First-principles data

r2SCAN gives an In substitutional on Hf (In_Hf) in ordered Hf0.5Zr0.5O2 in P2_1, monoclinic (chemically ordered alloy) a dNN(In–O) at q = +1 of 2.06 angstrom, an In off-site displacement, q = +1 of 0.14 angstrom, a dNN(In–O) at q = 0 of 2.12 angstrom, an In off-site displacement, q = 0 of 0.10 angstrom, a dNN(In–O) at q = -1 of 2.08 angstrom and an In off-site displacement, q = -1 of 0.06 angstrom.
DD-RSH-CAM predicts that an In substitutional on Zr (In_Zr) in ZrO2 in Pca2_1, orthorhombic has a dNN(In–O) at q = +1 of 2.02 angstrom, an In off-site displacement, q = +1 of 0.29 angstrom, a dNN(In–O) at q = -1 of 2.09 angstrom and an In off-site displacement, q = -1 of 0.05 angstrom.
HSE06 predicts that an In substitutional on Ba (In_Ba) in tetragonal perovskite BaTiO3 (remark: the perfect host is probably unstable at 0 K) has a dNN(In–O) at q = +1 of 2.15 angstrom, an In off-site displacement, q = +1 of 0.84 angstrom, a dNN(In–O) at q = 0 of 2.26 angstrom, an In off-site displacement, q = 0 of 0.67 angstrom, a dNN(In–O) at q = -1 of 2.66 angstrom and an In off-site displacement, q = -1 of 0.17 angstrom.
r2SCAN predicts that In on Pb's site in tetragonal PbTiO3 in P4mm has a dNN(In–O) at q = +1 of 2.31 angstrom and an In off-site displacement, q = +1 of 0.20 angstrom.
r2SCAN predicts that an In substitutional on Ga (In_Ga) in alpha-Ga2O3 has a dNN(In–O) at q = 0 of 2.04 angstrom and an In off-site displacement, q = 0 of 0.08 angstrom.
DD-RSH-CAM predicts that In on Pb's site in Pb2ZrTiO6 in R3m (on the 3a site with 9 O neighbours at a mean 2.77 Å) has a dNN(In–O) at q = +1 of 2.25 angstrom, an In off-site displacement, q = +1 of 0.17 angstrom, a dNN(In–O) at q = 0 of 2.22 angstrom, an In off-site displacement, q = 0 of 0.62 angstrom, a dNN(In–O) at q = -1 of 2.60 angstrom and an In off-site displacement, q = -1 of 0.10 angstrom.
r2SCAN predicts that In on Ge's site in rutile GeO2 in P42/mnm has a dNN(In–O) at q = 0 of 2.03 angstrom, an In off-site displacement, q = 0 of 0.09 angstrom, a dNN(In–O) at q = -1 of 2.04 angstrom and an In off-site displacement, q = -1 of 0.00 angstrom.
r2SCAN gives an In substitutional on Y (In_Y) in rhombohedral YOF (remark: this charge state isn't settled) a dNN(In–O) at q = +3 of 2.10 angstrom, an In off-site displacement, q = +3 of 0.48 angstrom, a dNN(In–O) at q = +2 of 2.08 angstrom, an In off-site displacement, q = +2 of 0.40 angstrom, a dNN(In–O) at q = +1 of 2.12 angstrom and an In off-site displacement, q = +1 of 0.12 angstrom.
r2SCAN gives an In substitutional on Be (In_Be) in wurtzite BeO in P6_3mc, hexagonal a dNN(In–O) at q = -3 of 2.19 angstrom and an In off-site displacement, q = -3 of 0.24 angstrom.
HSE06 predicts that an In substitutional on Li (In_Li) in LiNbO3-type LiTaO3 (remark: this charge state isn't settled) has a dNN(In–O) at q = +2 of 2.08 angstrom, an In off-site displacement, q = +2 of 0.05 angstrom, a dNN(In–O) at q = 0 of 2.32 angstrom and an In off-site displacement, q = 0 of 0.46 angstrom.
HSE06 gives In on Cu's site in Cu2O in Pn-3m a dNN(In–O) at q = +1 of 2.17 angstrom, an In off-site displacement, q = +1 of 0.02 angstrom, a dNN(In–O) at q = 0 of 2.28 angstrom and an In off-site displacement, q = 0 of 0.31 angstrom.
DD-RSH-CAM gives an In substitutional on Hf (In_Hf) in HfO2 in P4_2/nmc, tetragonal (remark: this charge state isn't settled) a dNN(In–O) at q = +1 of 2.09 angstrom, an In off-site displacement, q = +1 of 0.05 angstrom, a dNN(In–O) at q = -1 of 2.10 angstrom, an In off-site displacement, q = -1 of 0.01 angstrom, a dNN(In–O) at q = -3 of 2.49 angstrom and an In off-site displacement, q = -3 of 0.00 angstrom.
DD-RSH-CAM predicts that an In substitutional on Y (In_Y) in cubic Y2O3 (Wyckoff 8a site, 6-fold coordinated by O, mean neighbour distance 2.28 Å) (remark: this charge state isn't settled) has a dNN(In–O) at q = -2 of 2.62 angstrom and an In off-site displacement, q = -2 of 0.33 angstrom.
r2SCAN predicts that an In substitutional on Si (In_Si) in zircon-type HfSiO4 (remark: this charge state isn't settled) has a dNN(In–O) at q = -1 of 1.93 angstrom, an In off-site displacement, q = -1 of 0.01 angstrom, a dNN(In–O) at q = -3 of 2.09 angstrom and an In off-site displacement, q = -3 of 0.68 angstrom.
HSE06 gives In on Nb's site in ferroelectric LiNbO3 in R3c a dNN(In–O) at q = +4 of 2.01 angstrom, an In off-site displacement, q = +4 of 0.55 angstrom, a dNN(In–O) at q = +3 of 2.03 angstrom, an In off-site displacement, q = +3 of 0.49 angstrom, a dNN(In–O) at q = +2 of 2.02 angstrom and an In off-site displacement, q = +2 of 0.30 angstrom.
HSE06 gives an In substitutional on Zn (In_Zn) in ordered inverse spinel Zn2SnO4 in P4_122, tetragonal (Wyckoff 4a site, 6-fold coordinated by O, mean neighbour distance 2.13 Å) a dNN(In–O) at q = +1 of 2.10 angstrom and an In off-site displacement, q = +1 of 0.01 angstrom.